First-principles data

Q: What does DFT-HSE06 give for copper substituting for lanthanum in hexagonal lanthanum(III) oxide (P-3m1, #164) (charge +1, spin 1/2, about C1 symmetry, nucleus: La with 7 O at 2.29 to 2.70 Å, 2.68 Å from the atom with the most spin) (remark: a lower, rearranged state exists; the isotropic part lacks core polarization)?
A: The principal ¹³⁹La hyperfine value (smallest in size) is -38.3 MHz, the principal ¹³⁹La hyperfine value (middle in size) is -38.4 MHz and the principal ¹³⁹La hyperfine value (largest in size) is 44.0 MHz.